hexagonal RbZnSb (#194); r2SCAN+rVV10; bulk modulus B 30 GPa
cubic Dy5Ir6Sb6 (#229); GGA-PBE (remark: 4f moments left out); magnetic moment 0.00 μB per atom